First-principles data

Al-terminated CsCl-type NiAl(111) with one adsorbed O atom per cell, 128 Å² surface cell; r2SCAN + Boltzmann transport (remark: this method missed its lab check on pure metals); 1 - p (0 for a specular surface): 0.798; dρ/d(1/t) per surface in the thick-film limit: 12.60 μΩ cm nm; diffuse electron scattering cross section per defect: 2.9 Å²; Δ(ρt)/nd with nd in nm⁻² (clean surface as reference): 0.46 μΩ cm nm